Calculated properties

Li4La2TlIn (space group R-3m), Si substituting for Tl, 1 in 4 by GGA-PBE -> density of states within about 0.4 eV of the Fermi level 0.352 states/eV per atom
CdAlGaS4 (space group P2) by WC -> calculated widest gap near the Fermi level 2.372 eV, calculated gap between filled and empty levels 2.372 eV
Ta4Co2N (space group Fd-3m), copper atom occupying a cobalt lattice site, 1 in 8 by GGA-PBE -> lattice constant a 11.61 Å, mean distance from the doped site to its 12 nearest neighbours 2.762 Å, change in volume per atom 0.270 %
W4SSe7 (space group P3m1) by PBE+D3(BJ) -> lattice constant a 3.261 Å, lattice constant c 25.39 Å
ZrTiO4 (space group C2/m), (110) surface, 7.4 Å film by GGA-PBEsol -> surface energy 0.71 J/m²
Ba3LaAs2 (space group Immm) by GGA-PBEsol -> energy of formation -0.88 eV per atom
PtTe (space group R-3m), gallium atom occupying a platinum lattice site, 1 in 14 by GGA-PBE (remark: doubtful: it includes the strain energy of another functional's geometry) -> substitution energy 0.43 eV
GeSiO4 (space group Pc), (010) surface, 5.1 Å film by PBE+D3 (remark: doubtful: it includes the strain energy of another functional's geometry) -> surface energy 0.77 J/m²
B19 WIr, (100)-oriented surface, 8.9 Å film by r²SCAN -> mean distance to the nearest neighbour 2.632 Å, distance between the film's outermost nuclei 6.629 Å, shortest distance between two atoms 2.623 Å
AgCuAl6 (space group P4/mmm) by GGA-PBE -> density of states within about 0.4 eV of the Fermi level 0.343 states/eV per atom
PbGeO4 (space group Cmmm), bismuth atom occupying a lead lattice site, 1 in 4 by rSCAN (remark: doubtful: it includes the strain energy of another functional's geometry) -> substitution energy 0.11 eV
TaV4Mo (space group F-43m), neutral vanadium on the tantalum site, 24-atom cell, from the pure elements by PET-OMAD-S (machine-learned potential) -> defect formation energy 0.73 eV